Simulation summary

r2SCAN predicts that a sheet of PbFI has an electron affinity of 4.1 eV. r2SCAN predicts that a 2D slab of WCrO6 (in the WMoO6 lattice) (remark: doubtful) has an electron affinity of 8.5 eV. r2SCAN gives a 2D slab of NpSO5 an electron affinity of 6.4 eV. PBEsol predicts that a sheet of ZnCl2 has an electron affinity of 3.1 eV. r2SCAN predicts that a 2D slab of B2NP has an electron affinity of 3.6 eV. LDA predicts that a 2D slab of Ge2Bi2Se5 has an electron affinity of 5.1 eV. PBEsol predicts that a 2D slab of InGaSSe (biaxial in-plane strain ε = +0.75%) has an electron affinity of 3.7 eV. HSE06 predicts that a 2D slab of ScGeBiTe4 (biaxial in-plane strain ε = +1.5%) (remark: doubtful) has an electron affinity of 5.1 eV. HSE06@PBE gives a 2D slab of CdI2 an electron affinity of 3.6 eV. LDA gives a 2D slab of Mo2S3Te (remark: doubtful) an electron affinity of 4.7 eV. LDA gives a 2D slab of As5P (biaxial in-plane strain ε = +1.5%) (remark: doubtful) an electron affinity of 4.1 eV. MGGAC gives a 2D slab of Mo2S2SeTe (biaxial in-plane strain ε = +1.6%) (remark: doubtful) an electron affinity of 4.9 eV. r2SCAN gives a 2D slab of In3GaTe4 (uniaxial strain of +1.5% parallel to the shortest primitive vector, no Poisson relaxation) an electron affinity of 4.1 eV. LDA gives a 2D slab of Hf3TiS8 an electron affinity of 5.7 eV. LDA gives a 2D slab of InSe an electron affinity of 4.5 eV. HSE12s gives a sheet of Ge2SeTe (+1.5% uniaxial strain along a shortest lattice vector) (remark: doubtful) an electron affinity of 3.6 eV.